DFT results

formula & space group & system & theory & remark & computed E$_{gap}$ [eV] \\
\hline
Ga$_{2}$In$_{2}$B$_{4}$AsP$_{7}$ & P1, no. 1 & P1-ordered, unlike-pair fraction 26% & evGW@r2SCAN & doubtful: a label or description may not fit the structure that was computed & 0.98 \\
WLiRbO$_{4}$ & P31c, no. 159 & - & HSE06 hybrid DFT & - & 6.22 \\